1. monoclinic (P21/c) ZrO2 with N on 1.56% of the anion sites and F on 1.56% of the anion sites, stress-free, Zr32O62NF cell: r2SCAN+rVV10 mean static dielectric constant at fixed strain 19.6, lowest principal static κ at fixed strain 16.2, intermediate principal static dielectric constant at constant strain 20.6, highest principal static k value at fixed strain 21.9